First-principles data

SeTeZr, isolated sheet, bilayer, one layer rotated by 180°, Te directly above Zr by HSEsol (remark: doubtful) -> IP 5.8 eV